We ran r2SCAN meta-GGA on interstitial hydrogen at the coincidence boundary between IrAl(110) and the O-terminated (0001) surface of α-quartz SiO2 (area per solute 1.27 nm², supercell with 10:6 surface cells, rotation angle 0°, in-plane strains in SiO2 of 1.4% and -0.6%) (remark: not checked against measurements; an idealized interface, with no sites tried inside the SiO2; the partner has distorted; the host has moments that may be an artifact; the fracture surfaces are metastable; the conductor would break within itself first; the bare oxygen-rich face may have a lower form) and found that its E_seg,FS (interstitial site in bulk IrAl, solute on the IrAl fracture surface, negative if favourable) is -2.56 eV.